Simulation summary

Task: estimate the r2SCAN+rVV10 result for Mo2CrN (P63/mmc).
Answer: formation energy 0.04 eV/atom

Task: estimate the CHGNet 0.3.0 (machine-learned potential) result for NiFe3O6 (Cmmm) (remark: not the ground state).
Answer: shear modulus (Hill average) 39.24 GPa, Young's modulus (Hill average) 109.4 GPa, Poisson's ratio (Hill average) 0.394, longitudinal speed of sound in a polycrystal 6.751 km/s, transverse speed of sound in a polycrystal 2.823 km/s and elastic Debye temperature 429.2 K